r2SCAN+rVV10 gives Ga(NO2)(NO3)4 (I-4, no. 82) a heat of formation of -0.46 eV atom⁻¹. r2SCAN gives Sc6Ir5Au (Cmmm) a heat of formation of -1.05 eV atom⁻¹.